Calculated properties

## ordered W0.5Mo0.5O3 in No. 38, biaxially strained by +2% in the (001) plane
CHGNet 0.3.0 (machine-learned potential) results
lowest optical phonon frequency at Γ (imaginary shown as negative): -164.4 1/cm

## Pb2GeSi5 in Cm, on the lattice of Sn2GeSi5
GGA-PBE results
lowest optical phonon frequency at Γ (imaginary shown as negative): 29.44 1/cm

## Cu4NBr in P-43m
SevenNet-l3i5 (machine-learned potential) results
lowest optical phonon frequency at Γ (imaginary shown as negative): -66.17 1/cm

## Ti2W5 in No. 69
EAM (force field) results
lowest optical phonon frequency at Γ (imaginary shown as negative): 36.66 1/cm